Simulation summary

O vacancy with 2 neighboring O replaced by 2 N, near the a-Al2O3/a-InGaZnO4 interface, 1.2 Å into the amorphous Al2O3 from interface 1
functional: HISS
remark: one site in one model; a metastable level in HSE06; the defect moves or rebonds away from this site; includes a wider rearrangement of the stack; an unsure charge correction; the same calculation in HSE06 missed its lab check
transition level above valence band of amorphous InGaZnO4 (+4/+3): 2.22 eV

a-InGaZnO4 obtained at a quenching rate of 3 K ps⁻¹, Ga atom (bonded to 4 O; 3.60 Å from the defect) at an O vacancy with one H 2.9 Å away (charge -1; as H on metal; the missing O was bonded to 3 In; the metals nearest to the vacant site are In at 1.9 Å, In at 1.9 Å, In at 2.0 Å, Zn at 2.9 Å and Ga at 3.5 Å)
functional: r²SCAN
remark: such values missed their lab check; a learned potential made the glass; metals trap two of the electrons, and in HSE06 such forms are almost never as stable as charge +1; includes a lasting rearrangement of the glass
quadrupole coupling C_Q of ⁷¹Ga: 15.8 MHz
field-gradient asymmetry η: 0.59

orthorhombic (Pca2_1) Hf0.5Zr0.5O2(001) ferroelectric capacitor with Ti-terminated TiN(111) electrodes at zero bias, 8 cation planes thick, ordered alloy, rock-salt TiN strained to fit the film, single domain, polarization counted from cubic fluorite, with Ga in place of all the outermost cations and 1/2 O removed for each outermost cation at its top interface
functional: r2SCAN+rVV10
remark: not checked against measurements; an interface reacted; such voltages were far off in lab checks, mostly with the wrong sign
built-in voltage (top electron barrier minus bottom, at zero displacement field): 1.37 V

subsurface interstitial H under the Mo(111) surface, the most weakly bound atom of an adsorbed layer of 15.5 H atoms/nm² (8 per cell), with the others left on the surface, most stable site 2.15 to 4.3 Å deep
functional: r2SCAN+rVV10 on rescaled rev-vdW-DF2 geometries
remark: the same calculation in rev-vdW-DF2 missed its lab check on pure metals
energy relative to H on the surface: 0.84 eV